Pb4SnSe5 (I4/mmm), (100) surface, 8.8 Å film | r²SCAN | calculated minimum direct band gap: 1.133 eV